Calculated properties

| Crystal | Symmetry | System | Theory | Remark | Result |
|---|---|---|---|---|---|
| cubic Laves phase LaAl$_2$ | - | isolated Cu impurity | r2SCAN | it replaces Al; with a chemical potential of -0.69 eV for the replaced atom | heat of solution from its element -0.14 eV |
| tetragonal BaNb$_7$O$_9$ | P4/mmm, tetragonal | isolated Ge impurity | r2SCAN | it replaces Nb; with a chemical potential of -0.13 eV for the replaced atom | heat of solution from its element 2.90 eV |
| orthorhombic WGe$_2$ | Pnma, orthorhombic | isolated Hf impurity | r2SCAN | it replaces W; with a chemical potential of 0.0 eV for the replaced atom | heat of solution from its element -0.75 eV |
| orthorhombic Y$_3$Rh | Pnma, orthorhombic | isolated Cu impurity | r2SCAN | it replaces Rh; with a chemical potential of -2.08 eV for the replaced atom | heat of solution from its element -0.42 eV |
| hexagonal CaPt$_2$ | P6$_3$/mmc, hexagonal | isolated Sn impurity | r2SCAN | it replaces Pt; with a chemical potential of -0.75 eV for the replaced atom | heat of solution from its element -0.50 eV |
| orthorhombic CoPd | Cmcm, orthorhombic | isolated Au impurity | r2SCAN | it replaces Pd; with a chemical potential of -0.04 eV for the replaced atom | heat of solution from its element 0.31 eV |
| Pt | - | isolated Ta impurity | r2SCAN | it replaces Pt | heat of solution from its element -3.76 eV; heat of solution at saturation 0.24 eV; change of volume 1.5 Å³ per solute atom; strongest binding with a neighbouring vacancy -0.13 eV |
| tetragonal Fe$_4$Pt | I4/m, tetragonal | isolated Mn impurity | r2SCAN | it replaces Fe; with a chemical potential of -0.06 eV for the replaced atom | heat of solution from its element 0.06 eV |
| theta-TaN | P-6m2 | dilute Sn solute | r2SCAN | it replaces Ta; with a chemical potential of -1.59 eV for the replaced atom | heat of solution from its element 3.96 eV |
| 4H hexagonal Ag | - | isolated Mn impurity | r2SCAN | it replaces Ag | heat of solution from its element 0.22 eV; heat of solution at saturation 0.26 eV; change of volume -1.1 Å³ per solute atom; solute moment 4.4 μB |
| Ir | - | isolated Sr impurity | r2SCAN | it replaces Ir | heat of solution from its element 3.12 eV; heat of solution at saturation 4.26 eV; change of volume 10.2 Å³ per solute atom; strongest binding with a neighbouring vacancy 0.70 eV |
| MnP-type PdSi | Pnma | dilute Sr solute | r2SCAN | it replaces Si; with a chemical potential of 0.0 eV for the replaced atom | heat of solution from its element 1.15 eV |
| tetragonal NiRhP | P4/nmm, tetragonal | isolated Cu impurity | r2SCAN | it replaces Rh; with a chemical potential of -1.05 eV for the replaced atom | heat of solution from its element 0.44 eV |
| ε-Ag$_3$Sn | - | isolated Co impurity | r2SCAN | it replaces Ag; with a chemical potential of 0.0 eV for the replaced atom | heat of solution from its element 0.95 eV |
| alpha-Ti | P63/mmc | dilute Al solute | r2SCAN | it replaces Ti | heat of solution from its element -1.00 eV; heat of solution at saturation 0.18 eV; change of volume -2.5 Å³ per solute atom; strongest binding with a neighbouring vacancy 0.01 eV |
| HfCrP | Pnma | dilute Al solute | r2SCAN | it replaces P; with a chemical potential of -2.32 eV for the replaced atom | heat of solution from its element -0.05 eV |
| tetragonal LaRu$_2$As$_2$ | I4/mmm, tetragonal | isolated Ba impurity | r2SCAN | it replaces La; with a chemical potential of -3.0 eV for the replaced atom | heat of solution from its element -2.18 eV |
| hexagonal ScMn$_6$Sn$_6$ | P6/mmm, hexagonal | isolated Si impurity | r2SCAN | it replaces Sn; with a chemical potential of -0.03 eV for the replaced atom | heat of solution from its element -0.29 eV |
| orthorhombic LaNiSn | Pnma, orthorhombic | isolated Mn impurity | r2SCAN | it replaces Ni; with a chemical potential of -0.09 eV for the replaced atom | heat of solution from its element 0.43 eV |
| hexagonal TaFe$_2$ | P6$_3$/mmc, hexagonal | isolated Cu impurity | r2SCAN | it replaces Fe; with a chemical potential of -0.05 eV for the replaced atom | heat of solution from its element 0.51 eV |
| orthorhombic SrPdBi | Pnma, orthorhombic | isolated Mn impurity | r2SCAN+rVV10 | it replaces Pd; with a chemical potential of -0.45 eV for the replaced atom | heat of solution from its element 0.30 eV |
| cubic Co$_2$MnAl | Fm$\bar{3}$m, cubic | isolated Si impurity | r2SCAN | it replaces Al; with a chemical potential of -1.0 eV for the replaced atom | heat of solution from its element -1.74 eV |
| cubic Co$_3$NiSi$_8$ | Pm$\bar{3}$m, cubic | isolated Se impurity | r2SCAN | it replaces Si; with a chemical potential of -0.3 eV for the replaced atom | heat of solution from its element 1.34 eV |
| L12-ordered CrPt$_3$ | - | isolated Cu impurity | r2SCAN | it replaces Cr; with a chemical potential of -1.19 eV for the replaced atom | heat of solution from its element -0.41 eV |